Task: estimate the r2SCAN shifted to the HSE06 gap with spin–orbit coupling result for PbGa2I6 (R3).
Answer: n∞ 2.34, electronic contribution to the dielectric constant 5.46, refractive index at a wavelength of 589 nm 2.57, zero-frequency electronic birefringence Δn(0) 0.024, birefringence at 589 nm 0.004 and direct absorption edge (α = 1 μm⁻¹) 2.50 eV

Task: estimate the r2SCAN shifted to the HSE06 gap result for matlockite-type CaHCl.
Answer: n∞ 1.87, electronic contribution to the dielectric constant 3.49, refractive index at a wavelength of 589 nm 1.90, zero-frequency electronic birefringence Δn(0) 0.003, birefringence at 589 nm 0.000 and Abbe no. 33

Task: estimate the r2SCAN+U shifted to the HSE06 gap result for Fr3FeF6 (Fm-3m).
Answer: n∞ 1.57, electronic contribution to the dielectric constant 2.46, refractive index at a wavelength of 589 nm 1.58, Abbe no. 63, direct absorption edge (α = 1 μm⁻¹) 6.29 eV and calculated onset–gap separation (E_onset − E_gap) 1.00 eV

Q: What does r2SCAN+U shifted to the HSE06 gap give for RaGd2CoO5 (Immm)?
A: The n∞ is 2.08, the electronic contribution to the dielectric constant is 4.33, the refractive index at a wavelength of 589 nm is 2.13, the zero-frequency electronic birefringence Δn(0) is 0.023, the birefringence at 589 nm is 0.027 and the Abbe no. is 33.

Task: estimate the r2SCAN shifted to the HSE06 gap with spin–orbit coupling result for LiSbAt4 (C2/m).
Answer: n∞ 3.35, electronic contribution to the dielectric constant 11.2, refractive index at a wavelength of 589 nm 3.63, zero-frequency electronic birefringence Δn(0) 0.410, birefringence at 589 nm 0.955 and direct absorption edge (α = 1 μm⁻¹) 0.92 eV

Q: What does r2SCAN shifted to the HSE06 gap give for Cs2Ca(CO3)2 (R-3m)?
A: The n∞ is 1.63, the electronic contribution to the dielectric constant is 2.67, the refractive index at a wavelength of 589 nm is 1.65, the zero-frequency electronic birefringence Δn(0) is 0.135, the birefringence at 589 nm is 0.143 and the Abbe no. is 62.

Task: estimate the r2SCAN+rVV10 shifted to the HSE06 gap result for RbAgPuCl5 (C2/c).
Answer: n∞ 1.68, electronic contribution to the dielectric constant 2.84, refractive index at a wavelength of 589 nm 1.71, zero-frequency electronic birefringence Δn(0) 0.021, birefringence at 589 nm 0.022 and Abbe no. 40

Q: What does r2SCAN+rVV10 shifted to the HSE06 gap give for TlPmCdCl6 (P-31c)?
A: The n∞ is 1.81, the electronic contribution to the dielectric constant is 3.27, the refractive index at a wavelength of 589 nm is 1.85, the zero-frequency electronic birefringence Δn(0) is 0.014, the birefringence at 589 nm is 0.015 and the Abbe no. is 29.

Task: estimate the r2SCAN+rVV10 shifted to the HSE06 gap result for CsYCdBr6 (P312).
Answer: n∞ 1.75, electronic contribution to the dielectric constant 3.07, refractive index at a wavelength of 589 nm 1.79, zero-frequency electronic birefringence Δn(0) 0.012, birefringence at 589 nm 0.016 and Abbe no. 28

Q: What does r2SCAN shifted to the HSE06 gap give for GdTbAg2S4 (Cmm2)?
A: The n∞ is 2.59, the electronic contribution to the dielectric constant is 6.70, the refractive index at a wavelength of 589 nm is 2.80, the zero-frequency electronic birefringence Δn(0) is 0.092, the birefringence at 589 nm is 0.097 and the direct absorption edge (α = 1 μm⁻¹) is 2.75 eV.

Q: What does r2SCAN shifted to the HSE06 gap give for NaCaHCl2 (P4/nmm)?
A: The n∞ is 1.73, the electronic contribution to the dielectric constant is 2.98, the refractive index at a wavelength of 589 nm is 1.75, the zero-frequency electronic birefringence Δn(0) is 0.010, the birefringence at 589 nm is 0.009 and the Abbe no. is 37.

Q: What does r2SCAN shifted to the HSE06 gap give for Tl2PdF8 (C2/m)?
A: The n∞ is 1.85, the electronic contribution to the dielectric constant is 3.41, the refractive index at a wavelength of 589 nm is 2.01, the zero-frequency electronic birefringence Δn(0) is 0.225, the birefringence at 589 nm is 0.405 and the direct absorption edge (α = 1 μm⁻¹) is 2.03 eV.